HSE06 gives a Si dangling orbital (•Si≡Ge2O) in the near-interface region of HfO₂/SiO₂ on (001)-oriented Si₀.₇₅Ge₀.₂₅ strained to the Si lattice (0.4 Å into the Si0.75Ge0.25 from interface 4, the lower (001) face of Si0.75Ge0.25 against SiO2, total charge 0, reaction: Si• + HF → Si-F + H) (remark: one path at one site in one model; the released atom ends up bonded, not free; an end point may not be fully relaxed; not checked against measurements) a final-state energy on the reaction path, measured from the unreacted neutral dangling bond and isolated HF of -1.76 eV.